At the HSE level, MnFe₂Al₃ in Cmmm (cell parameters taken from MnFe₂Ga₃) shows a computed band gap of 0.00 eV.

According to rSCAN, hexagonal ZrO has a computed band gap of 0.00 eV.

According to r2SCAN+D3(BJ), NbS₂ in R3̄m (at a pressure of 1.5 GPa) has a computed band gap of 0.00 eV. Experiment gives NbS2 (phase not stated) at ambient pressure a band gap of 0 eV (a metal, no gap).

At the GGA-PBEsol level, Ba₆Se₃Te₂S in C2/m shows a computed band gap of 1.61 eV.

At the r²SCAN level, Ba₂NbO₄ in I4/mmm shows a computed band gap of 0.00 eV.

At the AM05 level, Sc₂HfO₂ in Immm (cell parameters taken from Sc₂HfN₂) shows a computed band gap of 0.00 eV.

According to RS-DDH, Ba₂Ag₂O₃ in C2/m has a computed band gap of 3.77 eV.

At the PBEsol+DMFT level, Nb₂VCu in Ama2 shows a computed band gap of 0.00 eV.

According to HSE, TaZr₂TiN₄ in Cmmm has a computed band gap of 0.00 eV.

According to HISS+SOC, Pd₃AgCu₂ in P4/mmm has a computed band gap of 0.00 eV.

At the mBEEF level, Ti₂Ta₂Ru in I4/mmm (cell parameters taken from Ti₂Mo₂Ru) shows a computed band gap of 0.00 eV.

At the HSE level, Rb₂Na₂MgZn₃As₄ in Fmm2 (at a pressure of 1.5 GPa) shows a computed band gap of 1.01 eV.